According to r2SCAN, Be2Na2Si3O9 (space group Pnma, orthorhombic) has an average Na Bader charge of 0.91 e, an average Be Bader charge of 1.77 e, an average Si Bader charge of 3.33 e and an average O Bader charge of -1.70 e.
According to r2SCAN, the Mg-Zn-Ga compound Mg12ZnGa3 (space group P4/mmm, tetragonal) has a reflectance trough wavelength of 500 nm and a reflectivity at the dip wavelength of 79 %.
At the r2SCAN+rVV10 level, the copper tin antimonide CuSn2Sb3 (space group Cc, monoclinic) (remark: metallic, and in good metals electrons carry most of the heat) shows a ratio of bulk to shear moduli (K/G) of 2.17, a longitudinal wave speed cL of 3.76 km s⁻¹, a shear sound velocity of 2.01 km s⁻¹, a mean acoustic wave velocity of 2.25 km s⁻¹, a Debye temperature θD of 212 K and a minimum lattice contribution to the thermal conductivity of 0.44 W/(m·K).
At the r2SCAN level, the Sc-Pt-Ga compound ScPtGa2 (space group Cmcm, orthorhombic) shows an interband part of Im ε(ω) at a photon energy of 0.5 eV of 40, an interband part of Im ε(ω) at a photon energy of 0.75 eV of 26, an interband part of Im ε(ω) at a photon energy of 1 eV of 25, an interband part of Im ε(ω) at a photon energy of 1.25 eV of 22, an interband part of Im ε(ω) at a photon energy of 1.5 eV of 26 and an interband part of Im ε(ω) at a photon energy of 2 eV of 22.
According to r2SCAN, DyAg5F8 (space group I-4) (remark: 4f levels left out) has a ΔE_hull of 12 meV/atom and a crystallographic density Dx of 7.48 g/cm3.
According to r2SCAN, the praseodymium manganese silicide PrMnSi2 (space group Cmcm, orthorhombic) has an average Pr Bader charge of 1.45 e, an average Mn Bader charge of 0.31 e and an average Si Bader charge of -0.88 e.
At the r2SCAN level, the La-Ni-Ag compound La4Ni3Ag (space group Pmm2, orthorhombic) shows a Fermi-level DOS projected onto La 5d orbitals (per eV per La atom) of 0.95, a Fermi-level DOS projected onto La 4f orbitals (per eV per La atom) of 0.092, a Fermi-level DOS projected onto Ni 3d orbitals (per eV per Ni atom) of 0.35 and a Fermi-level DOS projected onto Ag 4d orbitals (per eV per Ag atom) of 0.046.
According to r2SCAN, Fe2LaSiB (space group I4mm, tetragonal) has an average La Bader charge of 1.44 e, an average Fe Bader charge of 0.05 e, an average Si Bader charge of -0.68 e and an average B Bader charge of -0.86 e.
According to r2SCAN, Zn2RbP3O10 (space group C2/c, monoclinic) has an electron effective mass at 9° from [101] of 0.53 mₑ, a me*[010] of 0.54 mₑ and an electron effective mass at 9° from [10−1] of 0.55 mₑ.
According to HSE06, the thallium barium tin selenide Tl2BaSnSe4 (space group I-42m, tetragonal) has a theoretical band gap of 1.36 eV.
According to r2SCAN, the Rb-Sn compound RbSn (space group I4_1/acd, tetragonal) has a density-of-states mass of conduction electrons of 1.5 mₑ, a Nc at 300 K of 4.5e+19 cm^-3, a splitting between the lowest and second-lowest conduction bands of 0.00 eV, an effective hole mass of 0.78 mₑ, a hole density-of-states effective mass of 0.65 mₑ and a valence-band effective DOS at 300 K of 1.3e+19 cm^-3.
At the HSE06 level, CaHfO3 (space group P4/mbm) shows a theoretical band gap of 5.27 eV.